Computed values

Q: What does PBEsol+DMFT give for the neutral Li vacancy (V(Li)) (site 2 of 2) in Ag1 Cl6 Li2 Mn1 (space group No. 1) (30-atom cell)?
A: The maximum PM-phase persistent d-shell moment is 4.207 μ_B and the maximum instantaneous local moment of a d shell is 4.295 μ_B.

Q: What does r²SCAN give for a neutral N interstitial in Hf3N2O3 (space group Cmc21) (32-atom cell, from the pure elements)?
A: The E_form is 1.64 eV.

Q: What does rev-vdW-DF2 give for the (100) face of Ag4 Sc1 Y1 (space group No. 65) (10.2 Å film) (remark: doubtful: it includes the strain energy of another functional's geometry)?
A: The E_surf is 1.19 J m⁻².

Q: What does HSE06 give for the (100) face of Ca2 Pd3 (space group No. 127) (14.0 Å film) (remark: doubtful: it includes the strain energy of another functional's geometry)?
A: The E_surf is 0.79 J m⁻².

Q: What does HSE06+D3 give for a freestanding sheet of ordered Hf₀.₂₅Zr₀.₇₅S₂ (space group No. 166) (2 layers)?
A: The calculated VBM–CBM gap is 1.87 eV.

Q: What does optB88-vdW give for neutral In on the Te site (In(Te)) (3-fold site) in In1 Te8 Zr4 (space group No. 166) (26-atom cell, from the pure elements) (remark: doubtful: it includes the strain energy of another functional's geometry)?
A: The E_form is 2.54 eV.

Q: What does r²SCAN+rVV10 give for Cl6 Mg1 Mn2 (space group No. 12) (remark: not the ground state)?
A: The calculated widest gap in the density of states around E_F is 2.890 eV and the calculated energy separation between the highest filled and lowest empty states is 2.890 eV.

Task: estimate the PBEsol result for F6 K1 Li1 Rh1 (space group No. 149).
Answer: formation energy per atom -2.21 eV per atom